Simulation summary

## FE Hf0.5Zr0.5O2(001) (Pca2_1) between Si-terminated CoSi2(001) plates with no voltage across them, 8 cation planes thick, ordered alloy, fluorite-type CoSi2 strained to fit the film, abrupt single-domain model, polarization counted from cubic fluorite, with 1/2 F added for each outermost cation at its top interface, polarized toward the top interface
RPBE on r2SCAN+rVV10 geometries results
remark: not checked against measurements; the electrode is strained by up to 5.1%
shift of the top interface's electron barrier from the stoichiometric interface's: 0.01 eV

## shorted FeCAP made of (001)-oriented Pca21 Hf0.5Zr0.5O2 and (100)-oriented, oxygen-terminated RuO2 electrodes, 8 cation planes thick, ordered alloy, rutile RuO2 strained to fit the film, abrupt single-domain model, polarization counted from cubic fluorite, with 1 O removed for each outermost cation at its top interface, polarized away from the top interface
LDA on r2SCAN+rVV10 geometries results
remark: not checked against measurements; an electrode reconstructed; sensitive to spin; sensitive to spin in the reference capacitor; the reference film became distorted at an interface
shift of the top interface's electron barrier from the stoichiometric interface's: -1.31 eV